| compound | system | method | remark | result |
|---|---|---|---|---|
| bare α-Al2O3(0001) | C atom (bonded to 3 H and B, and to Al of the surface) of intact adsorbed BMe3, coverage 0.73 per nm² | HSE06 ΔSCF on r2SCAN+rVV10 geometries | not checked against measurements | core-level C 1s binding-energy shift (relative to C bonded to 3 H and B in gaseous BMe3) -0.18 eV |
| α-cristobalite SiO2(101) with 4.9 single silanols per nm² | C atom (bonded to H, 2 C and Sc; C-C 1.42 to 1.43 Å, C-Sc 2.44 Å) of intact adsorbed Sc(MeCp)3, coverage 0.61 per nm² | r2SCAN ΔSCF on r2SCAN+rVV10 geometries | not checked against measurements; partly dissociated, with a bond stretched by over 18% | core-level C 1s binding-energy shift (relative to C bonded to H, 2 C and Sc in gaseous Sc(MeCp)3, 1.41, 1.41 and 2.50 Å from its heavy neighbours) -1.03 eV; initial-state part of the C 1s shift (relative to C bonded to H, 2 C and Sc in gaseous Sc(MeCp)3, 1.41, 1.41 and 2.50 Å from its heavy neighbours) -0.43 eV; final-state (screening) part of the C 1s shift (relative to C bonded to H, 2 C and Sc in gaseous Sc(MeCp)3, 1.41, 1.41 and 2.50 Å from its heavy neighbours) -0.60 eV |